Calculated properties

## La₃SnS₆ (No. 8), carriers: holes
hybrid DFT (HSE06) results
least vertical distance from the holes' band to the next, near its edge, in HSE06: 1.11 eV

## BaSn2P2 (P42mc), carriers: holes
hybrid DFT (HSE06) results
least vertical distance from the holes' band to the next, near its edge, in HSE06: 0.18 eV